Computed values

* A15 vanadium-gallium (space group No. 223), -1% (001) biaxial strain: PET-OMat-S (machine-learned potential) energy relative to the unstrained cell -0.052 meV/atom, mean in-plane stress, positive in tension -0.123 GPa